{"compound": "MoPd5Zn4", "space_group": "P4/mmm", "method": "r²SCAN", "bulk modulus B [GPa]": 176}
{"compound": "monoclinic Mn3As2", "space_group": "C2/m, #12", "method": "r²SCAN", "n(Mn 3d) per atom summed over filled states": 5.5, "occupied Mn 3d band center relative to the Fermi level [eV]": -3.51, "n(As 4s) per atom summed over filled states": 1.7, "occupied As 4s band center relative to the Fermi level [eV]": -11.70, "n(As 4p) per atom summed over filled states": 4.3, "occupied As 4p band center relative to the Fermi level [eV]": -3.77}
{"compound": "monoclinic ordered Rb0.5K1.5ZnSn", "space_group": "Pm, #6", "method": "r²SCAN", "calculated minimum direct energy gap [eV]": 0.74, "calculated band-gap energy (incl. SOC) [eV]": 0.49}
{"compound": "trigonal GaGeSb", "space_group": "P-3m1, #164", "system": "Sb-121 Mossbauer data", "method": "r2SCAN+rVV10", "Sb Mössbauer isomer shift with respect to InSb [mm/s]": 0.63, "Sb Mössbauer quadrupole coupling constant e²qQ [mm/s]": -8.24, "electric field gradient (EFG) Vzz at antimony nuclei [×10²¹ V/m²]": 18.8, "η of the EFG at Sb": 0.00}